{"formula": "monoclinic Li₂SnO₃", "sg": "C2/c", "xc": "DFT-r2SCAN", "electronic permittivity": 3.41, "lowest optical vibration at Γ [cm⁻¹]": 63, "highest vibration at Γ, with the longitudinal shift [cm⁻¹]": 682}
{"formula": "Mg₂GaSbN₄", "sg": "Pmn2₁", "case": "Asᵢ", "xc": "the study of a defect (r2SCAN, against HSE06's band edges, with one trapped carrier's self-interaction removed)", "defect's formation energy in mid-gap, under the growth that favours it [eV]": 5.64, "interstitial's formation energy in mid-gap, from its element [eV]": 4.89}
{"formula": "Y7Au3", "sg": "P63mc", "xc": "DFT-r2SCAN", "bulk modulus [GPa]": 59}
{"formula": "Co₁₀Ge₃O₁₆", "sg": "R-3m", "xc": "r2SCAN+U", "density [g/cm³]": 5.94, "energy above competing phases [meV/atom]": -8}
{"formula": "Bi₂CoMnO₆", "sg": "C2/c", "xc": "r2SCAN+U", "density [g/cm³]": 8.74, "energy above competing phases [meV/atom]": 22}
{"formula": "LiPd₂Tl", "sg": "I4/mmm", "case": "(101) slab", "xc": "DFT-r2SCAN", "work function [eV]": 3.32}
{"formula": "Ca₃Ga₃N₅", "sg": "P-1", "xc": "DFT (LDA)", "volume [Å³ per atom]": 13.2}
{"formula": "TaZn3", "sg": "Pm-3m", "xc": "DFT-PBEsol", "energy of formation [eV per atom]": -0.09}
{"formula": "CsSrP", "sg": "P4/nmm", "xc": "DFT-r2SCAN", "volume [Å³ per atom]": 39.0}
{"formula": "Na₃Ir₄Ge₄", "sg": "I-43m", "case": "(411) slab", "xc": "DFT-PBEsol", "surface energy [J/m²]": 1.25}
{"formula": "CrGeO₂", "sg": "R-3m", "case": "(11-1) slab", "xc": "DFT-r2SCAN", "surface energy [J/m²]": 1.12}
{"formula": "Hf₆Zn₆N", "sg": "Fd-3m", "xc": "r2SCAN+rVV10", "elongation of the equilibrium shape": 1, "flatness of the equilibrium shape": 1, "mean surface energy of the equilibrium shape [J/m²]": 2.18, "formation energy of a 5 nm particle [eV per atom]": -0.306, "sphericity of the equilibrium shape": 0.97}
{"formula": "Sc₂NiSi", "sg": "Amm2", "xc": "r2SCAN+rVV10", "energy of formation [eV per atom]": -0.69}
{"formula": "Ba₅Ga₆O₁₄", "sg": "Cmc2₁", "xc": "a learned potential, on slabs that it relaxed and DFT didn't", "mean surface energy of the equilibrium shape, from slabs that a learned potential relaxed and DFT didn't [J/m²]": 0.92, "share of the equilibrium shape on its main form of face, from slabs that a learned potential relaxed and DFT didn't [%]": 61, "flatness of the equilibrium shape, from slabs that a learned potential relaxed and DFT didn't": 1, "elongation of the equilibrium shape, from slabs that a learned potential relaxed and DFT didn't": 1.01, "sphericity of the equilibrium shape, from slabs that a learned potential relaxed and DFT didn't": 0.926}
{"formula": "CaSiF₆", "sg": "Fm-3m", "xc": "DFT-r2SCAN", "bulk modulus [GPa]": 70}
{"formula": "CuMnO₃", "sg": "P-1", "case": "(001) slab", "xc": "DFT-r2SCAN", "surface energy [J/m²]": 0.68}
{"formula": "ordered Mg₀.₅Cd₀.₅Te", "sg": "P-4m2", "case": "(112) slab", "xc": "the study of adsorption in HSE06+D4 (starting from r2SCAN+rVV10's structures)", "adsorption energy of CO by HSE06+D4 [eV]": -0.51}
{"formula": "antiperovskite Co₃ZnN", "xc": "DFT-r2SCAN", "density [g/cm³]": 8.25, "energy above competing phases [meV/atom]": -22, "cohesive energy [eV/atom]": 4.11, "states at Fermi level [per eV per atom]": 0.50}
{"formula": "InGe₆Te₈", "sg": "R-3", "xc": "r2SCAN+rVV10", "bulk modulus [GPa]": 24}
{"formula": "Cd₂SiAs₄", "sg": "Pnma", "xc": "DFT-r2SCAN", "shear modulus [GPa]": 23, "Young's modulus [GPa]": 60}
{"formula": "ScPd₂Sn₂", "sg": "Pmmn", "case": "(012) slab", "xc": "DFT-r2SCAN", "work function [eV]": 4.07}
{"formula": "Sr₃Pd₃In", "sg": "Cmcm", "case": "(010) slab", "xc": "RPBE", "adsorption energy of H by RPBE [eV]": -0.24}
{"formula": "GaTiTaO₆", "sg": "P4₂nm", "xc": "DD-r2SCANH with spin-orbit coupling", "excess of the least direct gap over the band gap by DD-r2SCANH [eV]": 0.00}
{"formula": "Mg₁₇Zn₉NiO₂₇", "sg": "R3m", "xc": "DFT-r2SCAN", "energy of formation [eV per atom]": -2.43}
{"formula": "Hf₃As", "sg": "C2/c", "case": "(20-1) slab", "xc": "DFT-r2SCAN", "work function [eV]": 3.39}
{"formula": "Cs₃MnCl₅", "sg": "I4/mcm", "xc": "r2SCAN+U+rVV10", "remark": "the magnetic order is undecided", "largest atomic moment [μB]": 4.30, "magnetisation [T]": 0.00, "lead of parallel spins over the best other order [meV per magnetic atom]": 0.0}
{"formula": "Ta2VC2", "sg": "R-3m", "xc": "DFT-r2SCAN", "net moment [μB per atom]": 0.00}
{"formula": "Cs₃Sr₂Cl₇", "sg": "I4/mmm", "xc": "DFT-r2SCAN", "energy of formation [eV per atom]": -2.56}
{"formula": "SiPN₃", "sg": "Cc", "xc": "DFT-HSE06", "net moment [μB per atom]": 0.00}
{"formula": "LiBa₃N", "sg": "C2/m", "case": "without spin polarization", "xc": "DFT-r2SCAN", "density [g/cm³]": 3.52, "cohesive energy [eV/atom]": 2.87, "states at Fermi level [per eV per atom]": 0.732}
{"formula": "AgAlGeSe4", "sg": "I-4", "xc": "r2SCAN+rVV10", "shear modulus [GPa]": 15, "Young's modulus [GPa]": 41}
{"formula": "CaPb₂O₂Br₂", "sg": "Pnma", "xc": "optB86b-vdW", "energy of formation [eV per atom]": -1.69}